Computed values

With r2SCAN, we obtain for CaIrO3 (space group Cmcm, no. 63) a G of 83 GPa and an elastic modulus of 215 GPa.